| Compound | Symmetry | Method | ΔHf [eV per atom] |
|---|---|---|---|
| AgIn5S8 | P-42m | r2SCAN+rVV10 | -0.67 |